Computed values

- RuAl (space group Pm-3m), isolated 0.43 nm thick (111) slab, 5 atomic planes thick, aluminum outermost on each side: PBEsol on rescaled r²SCAN geometries (remark: functionals differ widely on its moments) g(EF), electronic density of states per atom at the Fermi level 0.857 states/(eV atom)
- molybdenite (MoS2) (space group P6_3/mmc), Li_Mo, growth conditions chosen to minimise the dopant's formation energy, chemical potentials of -2.27 eV (Li) and -2.97 eV (Mo) referenced to the elements: r²SCAN+rVV10 with HSE06 band edges (remark: a lower state may be missing; an unsure finite-size correction; not checked against measurements) E_form at the VBM (q = -3) 6.56 eV
- α-quartz SiO2 (space group P3_221), Si_i, charge +2, C1 symmetry, local vibrational mode: the 2nd highest of 3 found about its light atoms, mostly of atoms other than the defect's Si, in a phonon gap: HSE06 at r²SCAN's lattice (remark: its lab check passed, but had no case like this; further local modes may be missing) harmonic frequency ω 1025 1/cm
- gas-phase dissociative ionization e⁻ + SnMe3(OH) → SnMe2(OH)⁺ + CH3 + 2 e⁻: B2GP-PLYP-D3(BJ)//ωB97X-D3(BJ) (remark: not checked against measurements) thermochemical threshold at 0 K 9.45 eV
- substrate-free ZrO2 film with a thickness of 8 cation layers, cut parallel to the (101) plane of the polar Pca21 crystal, polar axis ∥ c, H2O adsorbed on both sides (1 per side per 37 Å² cell), the positive side losing 1 H⁺ per cell to the negative side: r²SCAN+rVV10 (remark: not checked against measurements) cation layer 1–2 spacing (numbering from the +P face) 1.662 Å, cation layer 2–3 spacing (numbering from the +P face) 1.846 Å, cation layer 3–4 spacing (numbering from the +P face) 1.837 Å, cation layer 4–5 spacing (numbering from the +P face) 1.825 Å, cation layer 5–6 spacing (numbering from the +P face) 1.811 Å, cation layer 6–7 spacing (numbering from the +P face) 1.869 Å
- [Ru(CH3N5)(OH)2(H2O)3]⁺(aq), octahedral, doublet, ligand bound by 1 ring N, protonated at ring N; ligand, in any protonation state: 5-aminotetrazolate: ωB97M-V/SMD//B3LYP-D4 with no outer waters HOMO eigenvalue -8.803 eV, LUMO eigenvalue (state may have diffuse character) -0.056 eV, continuum solvation free energy ΔG_solv -336.3 kJ/mol, dipole moment about the center of mass 6.14 D
- oxidative reaction between the HO2⁻ ion and the Si–H bond of Si(SiH3)(OH)2–H (a molecular model of silicon) in aqueous medium, 1 M etchant, +3 explicit H2O, multi-step oxidation: DLPNO-CCSD(T)/CBS//B3LYP-D4 plus ωB97M-V/SMD solvation (remark: this method missed its lab check; the change with temperature is unreliable) common logarithm of the transition-state theory (TST) rate per bond per second in 1 molar etchant at 80 °C 5.3
- ScF3(100) at its fivefold site, reaction ScBr* + 2 F* → Sc vacancy + ScF2Br(g) at a top Sc atom (originally bonded to 5 F), simulation cell with a 1.62 nm² cross-section parallel to the surface: r²SCAN+rVV10 (remark: not checked against measurements; the vacancy's form may be peculiar to r2SCAN+rVV10) etch product desorption energy 5.51 eV
- SiC (space group P6_3mc), (9,3) triple Shockley-type stacking fault on the (0001) plane, 6H, Zhdanov sequence along the outward normal of the Si face: DFT-r2SCAN (remark: not checked against measurements) planar fault energy 5.9 mJ/m²
- Ir(111)-(2×2)-O (θ = 1/4, fcc sites), Si atom (in Cl2Si; bonded to 2 Cl, and to O and Ir of the surface) of reacted SiHCl3 (split into Cl2Si (on Ir and O), H (on O) and Cl (on Ir)), at a coverage of 0.98/nm²: r²SCAN ΔSCF on r²SCAN+rVV10 geometries (remark: not checked against measurements; other products may be lower) Si 2p3/2 core-electron binding energy shift (ΔCEBE) relative to Si attached to H and 3 Cl in an isolated SiHCl3 molecule, after adding the adsorbate-free slab's work function -2.45 eV, initial-state part of the Si 2p3/2 shift (relative to Si bonded to H and 3 Cl in gaseous SiHCl3, after adding the adsorbate-free surface's work function) 0.28 eV, final-state (screening) part of the Si 2p3/2 shift (relative to Si bonded to H and 3 Cl in gaseous SiHCl3, after adding the adsorbate-free surface's work function) -2.73 eV
- the gas-phase protolysis Ti(N(CH3)2)3Cp + HCl → Ti(N(CH3)2)2CpCl + HN(CH3)2: ωB97X-D3(BJ) reaction entropy change ΔS at 298 K and a pressure of 1 bar 22.2 J/(mol K), vibrational zero-point term in ΔrH 15.8 kJ/mol
- reaction Si2H6* → 2 SiH3* on Si-terminated NiSi2(111) precovered with 3.3 acac per nm², 1.54 nm² cell, acac: acetylacetonate: r²SCAN+rVV10//rev-vdW-DF2 (remark: the same calculation in rev-vdW-DF2 missed its lab check on clean surfaces' barriers; the clean surface's cell may differ in width) ΔΔE_TS (covered − clean, each vs. gas phase) 0.59 eV
- gaseous AlCp, 10 Pa in 100 Pa of N2: unimolecular rate theory on PBE0-D3(BJ) (remark: the same calculation in ωB97M-V missed its lab check on main-group rates) common logarithm of the upper bound to the total one-step unimolecular thermal decomposition rate in s⁻¹ at 100 °C -36.5, common logarithm of the upper bound to the total one-step unimolecular thermal decomposition rate in s⁻¹ at 200 °C -25.0, common logarithm of the upper bound to the total one-step unimolecular thermal decomposition rate in s⁻¹ at 300 °C -17.5, common logarithm of the upper bound to the total one-step unimolecular thermal decomposition rate in s⁻¹ at 400 °C -12.2, temperature at which the upper bound on the total single-step unimolecular decomposition rate constant reaches 0.01 s⁻¹ 750 °C
- amorphous-phase InGaZnO4, O atom (of a hydroxyl; neighbours Ga at 1.95 Å (which has 4 O), In at 2.24 Å (6 O), In at 2.57 Å (5 O); H at 0.969 Å; 0.97 Å from the defect) at interstitial H (charge +1; as a hydroxyl; nearest metals Ga at 2.5 Å, In at 2.6 Å, In at 2.8 Å, Zn at 2.8 Å and Ga at 2.8 Å), 1 eV broadening applied, energy calibrant: measured ZnO peak: r²SCAN with half a core hole (remark: such values missed their lab check; a learned potential made the glass) oxygen K-edge XAS onset (0.25 Mb cross-section threshold) 533.75 eV, O K-edge XAS centroid (528–548 eV) 540.08 eV, photon energy of the 1st of 3 absorption maxima at the oxygen K edge 536.5 eV, photon energy of O K-edge absorption peak 2 of 3 539.5 eV, energy position of peak 3 of 3 in the O K-edge absorption spectrum 544.2 eV
- TiN(111), with a full layer of O in the places of the next N, and H on one O in three, etch step *Ti + *OH + HCl(g) → *Ti-Cl + H2O(g) (HCl turning OH into H2O), simulation cell with a 0.93 nm² cross-section parallel to the surface: RPBE//r²SCAN+rVV10 (remark: not checked against measurements) adsorption energy of the unreacted molecule (negative = exothermic) -0.17 eV, overall reaction energy at the most favorable site found, separated reactants to separated products 0.10 eV
- Si(100)-(2×1), with one H on each dimer atom, reaction Si-H* + SiHCl3 → Si-SiHCl2* + HCl, 1.18 nm² cell, gas at 10 Pa: transition-state theory on rev-vdW-DF2//r²SCAN+rVV10 (remark: this method missed its lab check on sticking probabilities; with estimated vibrations) log10 of the forward rate constant from the adsorbed state (s⁻¹) at 250 °C -4.3
- amorphous In-Ga-Zn oxide (In:Ga:Zn = 4:1:1), O atom (bonded to 3 In; 3.01 Å from the defect) at an O vacancy holding one H (charge -1; as H on metal; the missing O was bonded to 3 In and 1 Zn; nearest metals Zn at 1.6 Å, In at 2.1 Å, In at 2.2 Å, In at 3.6 Å and In at 3.7 Å): LAK on r²SCAN geometries (remark: such values missed their lab check; a learned potential made the glass; it may ionize in a larger cell; metals trap two of the electrons, and in HSE06 such forms are almost never as stable as charge +1; includes a lasting rearrangement of the glass; the sign means little, as η is near 1) ¹⁷O quadrupole coupling C_Q (eQV_zz/h) 1.94 MHz
- SrTiO3–SrSnO3 perovskite superlattice with (111) orientation, period of 1 + 1 cation planes, relaxed to zero stress, P21/c, pseudocubic frame with a ≤ b ≤ c, mechanically clamped single-domain response at 0 K: DFT (LDA) (remark: the same calculation in r2SCAN+rVV10 missed its lab check; omits the quantum motion that keeps real SrTiO3 non-polar) lowest principal static k-value 24.9, principal static dielectric constant ε2 (ε1 ≤ ε2 ≤ ε3) 28.2, largest principal component of the total (electronic + ionic) static dielectric tensor 31.6
- gas-phase ion-pair formation e⁻ + ZrCp2Cl2 → ZrCp2Cl⁺ + Cl⁻ + e⁻: r²SCAN-D4//ωB97X-D3(BJ) (remark: not checked against measurements) thermochemical threshold at 0 K 6.95 eV
- gas-phase reaction HfCp2Cl2 + cyclo[NHSiH2NHSiH2] → Hf(NHSiH2NHSiH2(cyclo[CHCHCHCHCH]))CpCl2, second reactant: a molecular model of a silazane ring of two Si; surface modeled: silicon nitride: r²SCAN-D4//ωB97X-D3(BJ) (remark: not checked against measurements; a structure keeps a stray imaginary mode) Δ‡H at 298 K (singlet PES, referenced to separated reactants) 84.2 kJ/mol
- a Si dangling bond (backed by two N and one O) near the interface of Si4O5N2 on Si(001), 1.9 Å into the amorphous Si4O5N2 from interface 1, total charge 0, reaction: Si• + H2 → Si-H + H: DFT-r2SCAN (remark: one path at one site in one model; not checked against measurements) initial-state energy on the reaction path, measured from the bare neutral dangling bond and isolated H2 -0.04 eV, ETS relative to neutral DB + H2(g) 0.57 eV, final-state energy relative to the isolated neutral dangling bond and gas-phase H2 0.48 eV, energy of the separated products relative to the separated reactants 0.57 eV
- gaseous TaCl4(OCH2CF3), name: tetrachloro(2,2,2-trifluoroethoxo)tantalum: PBE0-D3(BJ)//ωB97X-D3(BJ) (remark: not checked against measurements) vertical ionization energy 10.73 eV, IP_ad (cation rearranges during geometry optimization) 9.82 eV, VEA 1.60 eV, EA_adiab 2.31 eV, first VDE of the corresponding monoanion 2.68 eV
- gas-phase dissociation NHEt⁺ (rearranged) → NEt⁺ (rearranged) + H, parent molecule: ethylaminyl radical: ωB97M-V//ωB97X-D3(BJ) (remark: not checked against measurements) reaction energy for dissociation at 0 K 5.22 eV
- Mo(NH3)Cl on Mo/N-terminated β-Mo2N(001): rev-vdW-DF2 (remark: this method missed its lab check) formation energy w.r.t. Mo(s) + HCl(g) + NH3(g) + H2(g) -1.56 eV
- clean Co(0001), ordered monolayer of the thiol C4H10S (R-SH → RS* + ½ H2, R = butyl), coverage 4.76 molecules nm⁻², 1 per surface cell: optB88-vdW on rev-vdW-DF2 geometries (remark: not checked against measurements) reaction energy per molecule relative to the uncoated surface and gas-phase molecules (negative = favorable) -2.03 eV
- TiSi2 (space group Fddd), free-standing [100] nanowire (d = 0.47 nm), a shortest and c longest, Ti2Si4 per period, 6 atoms in total: RPBE on rescaled r²SCAN geometries (remark: partly reconstructed from the ideal cut; another spin state competes) maximum atomic magnetic moment 1.13 μ_B, min. on-site moment μ_min (negative if antiparallel to μ_max) -0.03 μ_B, sum of local magnetic moments per 6-atom cell 1.59 μ_B
- amorphous HfO2 with 6.7 OH/nm², (cyclopentadienyl)tris(dimethylamido)hafnium adsorbed on a full inhibitor layer of butyl(dimethylamino)dimethylsilane (bound by SiMe2(nBu)(NMe2) + H* → SiC6H15* + C2H7N; 2.5 per nm²), less one molecule per cell,, at a gas pressure of 10 Pa, in a 1.19 nm² simulation cell: transition-state theory on rev-vdW-DF2//r²SCAN+rVV10 (remark: not checked against measurements; one patch of a glass that a learned potential made; with estimated vibrations) log10 θeq of the intact molecule at 250 °C, neglecting reactions -8.0
- Cu3Al (space group Pmmn), V_Al, cell chosen so that a < b: r²SCAN + dilute-defect thermodynamics with r²SCAN vibrations (remark: this method missed its lab check on diffusion in compounds) log10 of the equilibrium defect concentration per lattice site at 400 °C in the stoichiometric crystal -11.2, base-10 logarithm of the equilibrium number of defects per lattice site at 400 °C in off-stoichiometric material with 0.2 at.% excess aluminum -11.5, base-10 logarithm of the equilibrium number of defects per lattice site at 400 °C in off-stoichiometric material with 0.2 at.% excess copper -10.9
- amorphous Ta2O5 with 4.7 OH/nm², reaction O-H* + HfCpCl3 → O-HfCl3* + CpH (HfCpCl3 = trichloro(cyclopentadienyl)hafnium), cell footprint 1.27 nm²: r²SCAN+rVV10 (remark: one patch of a glass that a learned potential made; other bonds change too; the slab has a lower form) Bader charge of the reacting H atom at the transition state 0.42 e, Bader charge of the reacting Hf atom at the transition state 2.54 e
- (10-10) LaCl3 surface, reaction La* + 3 Cl* + 2 NH3(g) → La vacancy + LaCl3(NH3)2(g) at a top La atom (originally bonded to 8 Cl), simulation cell with a 1.96 nm² cross-section parallel to the surface: rev-vdW-DF2//r²SCAN+rVV10 (remark: not checked against measurements) ΔE_rxn per atom removed (overall reaction) 2.34 eV
- crystalline HfF4 (space group C2/c), etch reaction HfF4(s) + CH3SH(g) → HfF3(SCH3)(g) + HF(g): rev-vdW-DF2//r²SCAN+rVV10 (remark: only r2SCAN+rVV10 has a lab check's verdict) ΔE_rxn per atom removed (overall reaction) 2.91 eV
- silicon–hydrogen bond hydrolysis in SiH3-H by liquid water, direct reaction in pure water with 3 more waters included explicitly, no intermediate adduct: ωB97M-V/SMD//B3LYP-D4 (remark: this method missed its lab check) ΔG‡ component at 25 °C from the electronic energy in vacuum 132.4 kJ/mol, solvation part of ΔG_act (continuum model, T = 25 °C) -37.8 kJ/mol, ZPE contribution to ΔG‡ at 25 °C -1.7 kJ/mol, finite-temperature enthalpy correction to the Gibbs free energy barrier (without ZPVE) at 25 °C -5.8 kJ/mol, −TΔS contribution to ΔG‡ at 25 °C 43.1 kJ/mol